Simulation summary

1. BiScO3 (R3c): DFT (LDA) (remark: not checked against measurements; the cell is polar, so this may be a frozen ferroelectric's response) static dielectric constant (at 0 K) 40.1
2. CaGeO₃ perovskite (Pnma): r²SCAN+rVV10 with PBEsol's Born charges and ε∞ static dielectric constant (at 0 K) 17.8
3. Ba₄Sn₃O₁₀ (I4/mmm): DFT-PBEsol static dielectric constant (at 0 K) 20.4
4. perovskite LaErO₃: DFT-PBEsol static dielectric constant (at 0 K) 37.4
5. CaSnO3 (Pnma): DFT (LDA) static dielectric constant (at 0 K) 17.4
6. Ca3Sn2O7 (Cmc21): DFT-PBEsol (remark: not checked against measurements) static dielectric constant (at 0 K) 14.9
7. Sr₄Ti₃O₁₀ (Cmce): DFT-PBEsol (remark: the same calculation in r2SCAN+rVV10 missed its lab check; a very soft mode makes the permittivity uncertain along one axis; functionals disagree over twofold along one direction; the soft mode is very sensitive to the pseudopotentials) static dielectric constant (at 0 K) 492.0
8. Ba2HfO4 (I4/mmm): r²SCAN+rVV10 with PBEsol's Born charges and ε∞ static dielectric constant (at 0 K) 27.1
9. Ca2ZrO4 (Pbca): DFT (LDA) static dielectric constant (at 0 K) 20.1
10. orthorhombic SrSnO3 (Pnma): r²SCAN+rVV10 with PBEsol's Born charges and ε∞ static dielectric constant (at 0 K) 16.0
11. PbHfO₃ (R3c): DFT-PBEsol (remark: not checked against measurements; the cell is polar, so this may be a frozen ferroelectric's response) static dielectric constant (at 0 K) 75.0
12. Ba₃Ti₂O₇ (Fmm2): DFT-PBEsol (remark: the same calculation in r2SCAN+rVV10 missed its lab check; functionals disagree over twofold along one direction; functionals disagree on how polar it is; the cell is polar, so this may be a frozen ferroelectric's response) static dielectric constant (at 0 K) 56.6